Computed values

Calculations on the etch step (*N)2(*NH)Si(CF3) + HF(g) → (*N)2SiF(CF3) + *NH2 (HF breaking the Si-N back bond (to *NH)) on β-Si$_3$N$_4$(0001) (NH$_2$: 6.0 nm⁻², NH: 6.0 nm⁻²) (simulation box with 1.50 nm² in-plane area) with RPBE//r²SCAN+rVV10 (remark: not checked against measurements) yield an adsorption energy before reaction (negative if bound) of -0.30 eV and a reaction energy (from the separated reactants to the product) of 1.67 eV.
With ωB97M-V//r²SCAN+rVV10, we obtain for the reaction O-HfBr3* + H2O → O-HfBr2(OH)* + HBr (co-reactant's ligand exchange; following O-H* + HfBr4 → O-HfBr3* + HBr; the grafted Hf is bonded to one O and one OH of the surface) on hydroxylated (101) surface of α-cristobalite SiO$_2$, 4.9 OH nm⁻², all single silanols (slab model with a 1.63 nm² lateral cell) (remark: not checked against measurements) an adsorption energy before reaction (negative if bound) of -1.00 eV, a reaction energy (from the separated reactants to the separated products) of 0.26 eV, a reaction energy (from the separated reactants to the adsorbed products, before desorption) of 0.00 eV and a desorption energy of the gaseous product of 0.26 eV.
With RPBE//r²SCAN+rVV10, we obtain for the etch step HBr(g) → Br (on 3 Mo) + H (on 1 O) (HBr splitting its H-Br bond, starting over Mo and O) on Mo(110), with half a layer of O in threefold hollows (2×1) (periodic surface cell, 1.12 nm² in area) (remark: not checked against measurements) an adsorption energy before reaction (negative if bound) of 0.15 eV and a reaction energy (from the separated reactants to the product) of -0.69 eV.
With RPBE//r²SCAN+rVV10, we obtain for the ligand transfer O* + NbF5 → O-NbF4* + F*, which hands F to a top Hf atom (originally bonded to 6 O) on pristine monoclinic HfO$_2$($\bar{1}$11) (periodic surface cell, 1.31 nm² in area) (remark: not checked against measurements) an adsorption energy before reaction (negative if bound) of -1.73 eV, a reaction energy (from the separated reactants to the product) of -1.38 eV and a reaction energy (from the separated reactants to the product, at the best site found) of -1.66 eV.
With ωB97M-V//r²SCAN+rVV10, we obtain for the etch step (*Si)2(*SiH)SiF + HF(g) → (*Si)(*SiH)SiF2 + *SiH (HF breaking the Si-Si back bond) on Si(100)-(2×1), with one H on each dimer atom (1.18 nm² cell) (remark: not checked against measurements) an adsorption energy before reaction (negative if bound) of -0.38 eV and a reaction energy (from the separated reactants to the product) of -0.89 eV.
With r²SCAN+rVV10, we obtain for the etch step (*NH)2(*O)Si(OH) + HF(g) → (*NH)(*O)SiF(OH) + *NH2 (HF breaking the Si-N back bond) on amorphous Si2N2O with 1.7 NH2, 3.4 OH and 3.4 NH per nm² (at the Si that starts bonded to O at 1.62, O at 1.66, N at 1.70 and N at 1.73 Å, whose 1.73 Å bond breaks, 1.18 nm² cell) (remark: not checked against measurements; one patch of a glass that a learned potential made; one site of one small amorphous model; the surface is metastable, as it has a lower form) an adsorption energy before reaction (negative if bound) of -0.88 eV and a reaction energy (from the separated reactants to the product, at the best site found) of -1.30 eV.
Calculations on the reaction H2O(g) → OH* + H* (dissociative adsorption; OH goes to the Si atom and H to the Ge atom) at the two atoms of one dimer (bare Si and bare Ge) on otherwise H-covered Si(001)-2×1 (2.36 nm² cell) with RPBE//r²SCAN+rVV10 (remark: not checked against measurements) yield an adsorption energy before reaction (negative if bound) of -0.34 eV and a reaction energy (from the separated reactants to the product) of -1.77 eV.
With r²SCAN+rVV10, we obtain for the reaction Si3H8(g) → SiH(SiH3)2* + H* (dissociative adsorption) at neighbouring atoms of two dimers in one row (bare Ge and bare Ge) on bare germanium (001) wafer surface, 2×1 reconstructed (slab model with a 2.56 nm² lateral cell) (remark: not checked against measurements) an adsorption energy before reaction (negative if bound) of -0.75 eV and a reaction energy (from the separated reactants to the product) of -1.75 eV.